First-principles data

BaCaTi₂O₆ (barium calcium titanium oxide) (Fm-3m) (+0.75% biaxial strain parallel to (111)) was studied in vdW-DF-cx (remark: doubtful: the result may have an error that comes from the set-up or the analysis), where its CBM effective mass equals 0.58 m₀.